Simulation summary

Crystal; Space group; Theory; Average Pb Bader charge [e]; Average Ge Bader charge [e]; Average O Bader charge [e]
Pb3GeO5; P21; r2SCAN meta-GGA; 1.33; 2.42; -1.28